{"formula": "Pu8P4HCl8", "sg": "R3m", "xc": "r2SCAN+rVV10", "remark": "the magnetic order is undecided", "largest local moment [μB]": 4.89, "saturation magnetization [T]": 0.00, "absolute spin polarisation at the Fermi level [%]": 0.00}
{"formula": "thortveitite-type dicalcium diarsenate", "xc": "DD-r2SCANH with spin-orbit coupling", "DD-r²SCANH direct–fundamental gap difference E_g,dir − E_g [eV]": 0.00}
{"formula": "In31AlN32", "sg": "Pm-3m, cubic", "xc": "r2SCANh", "total magnetic moment per atom [μ_B/atom]": 0.00}
{"formula": "potassium bismuth double tungstate (KBiW2O8)", "sg": "C2/c, monoclinic", "xc": "r²SCAN", "electronic dielectric permittivity ε_el (r2SCAN meta-GGA)": 4.81}
{"formula": "ScSbS3", "sg": "R3m, rhombohedral", "xc": "r2SCAN+rVV10", "E_form [eV per atom]": -1.19}
{"formula": "Zn4BeS5", "sg": "I-4m2", "xc": "r2SCAN+rVV10", "shear elastic modulus [GPa]": 40, "Young modulus [GPa]": 103}
{"formula": "TeSe2", "sg": "R-3m, rhombohedral", "xc": "r2SCAN+rVV10", "E_form [eV per atom]": 0.00}
{"formula": "Mg4ZnSe5", "sg": "P21", "xc": "HSE06", "calculated bandgap [eV]": 3.38}
{"formula": "La2IrO6(10-1)", "sg": "P21/c, monoclinic", "xc": "r²SCAN", "surface formation energy [J m-2]": 0.88}
{"formula": "Sc2Fe3Al", "sg": "P63/mmc", "xc": "r²SCAN", "E_form [eV per atom]": -0.26}
{"formula": "MgZn2As2(10-11)", "sg": "P-3m1, trigonal", "xc": "r2SCAN+rVV10", "IP [eV]": 4.28}
{"formula": "gold(III) phosphate (AuPO4)", "sg": "C2/c, monoclinic", "xc": "HSE06 with spin-orbit coupling where it matters, over all directions", "conduction-band effective mass [m₀]": 4.51}
{"formula": "hexagonal magnesium boronitride", "xc": "r2SCAN+U, scaled to measurement", "E_em(Mn²⁺) from r²SCAN+U [eV]": 2.26}
{"formula": "LaSn2", "sg": "Cmmm, orthorhombic", "case": "compare: mixture", "xc": "LDA", "LDA equilibrium volume [Å³/atom]": 27.21, "LDA formation energy [eV per atom]": -0.720}
{"formula": "Zr5Pb3", "sg": "P63/mcm, hexagonal", "xc": "PBEsol", "density ρ [g/cm^3]": 9.76, "signed distance to the hull of all other phases (positive above) [meV atom⁻¹]": -7, "density of states at the Fermi level [per eV per atom]": 0.59}
{"formula": "Fe2Pd6Cu", "sg": "Fmmm, orthorhombic", "xc": "r²SCAN", "density ρ [g/cm^3]": 10.63, "signed distance to the hull of all other phases (positive above) [meV atom⁻¹]": -3, "atomization energy per atom [eV per atom]": 4.36, "density of states at the Fermi level [per eV per atom]": 0.55}
{"formula": "Ba2LaRuO6", "sg": "C2/m", "xc": "SCAN", "E_form [eV per atom]": -2.70}
{"formula": "Ga35CrN36(100)", "sg": "Cm, monoclinic", "xc": "r²SCAN", "surface formation energy [J m-2]": 1.78}
{"formula": "Ti2SnO6", "sg": "P-31m", "xc": "r²SCAN", "energy to create one oxygen vacancy on a crystal facet [eV]": 2.78}
{"formula": "CaAu", "sg": "Cmcm", "xc": "r2SCAN+rVV10", "density ρ [g/cm^3]": 7.95, "signed distance to the hull of all other phases (positive above) [meV atom⁻¹]": -41, "atomization energy per atom [eV per atom]": 3.82, "density of states at the Fermi level [per eV per atom]": 0.63}
{"formula": "Mg2ScCr3S8", "sg": "R-3m, rhombohedral", "xc": "r²SCAN", "E_form [eV per atom]": -1.44}
{"formula": "Ba15CuHf16O48", "sg": "I4mm, tetragonal", "xc": "PBEsol", "shear elastic modulus [GPa]": 99, "Young modulus [GPa]": 248}
{"formula": "Zr2ZnIn3(131)", "sg": "Cmmm, orthorhombic", "xc": "r²SCAN", "remark": "on (131), N next to Zn and Zr, H to Zr", "energy of dissociatively adsorbed NH3 with adjacent fragments, using the r²SCAN functional [eV]": -1.53}
{"formula": "ZnHfN2", "sg": "Pna21", "case": "(010) surface", "xc": "r2SCAN+rVV10", "surface formation energy [J m-2]": 2.01}